Computed values

| Compound | Symmetry | System | Functional | Remark | Enthalpy of formation [eV atom⁻¹] |
|---|---|---|---|---|---|
| Cs₂AgCoCl₆ | P3̄m1 | - | LDA | - | -1.46 |
| KGaGeO₄ | C2 | - | LDA | doubtful: it includes the strain energy of another functional's geometry | -2.02 |
| Tl₂Se₅ | C2/m | - | r2SCAN | - | -0.20 |
| TaVTi2Se8 | P-1 | - | HSE06 | doubtful: it includes the strain energy of another functional's geometry | -1.12 |
| ordered Ba₀.₂₅Ca₀.₇₅S | Cmmm | Imma-ordered | PET-OMat-S (machine-learned potential) | - | -2.08 |
| CoAlSn | I4mm | - | LDA | doubtful: it includes the strain energy of another functional's geometry | -0.03 |
| Mo₃Sn₂S₃Se₇ | P3m1 | - | MS0 | doubtful: it includes the strain energy of another functional's geometry | -0.26 |
| LaCoC₂ | P4₁ | - | PET-OMat-S (machine-learned potential) | - | -0.31 |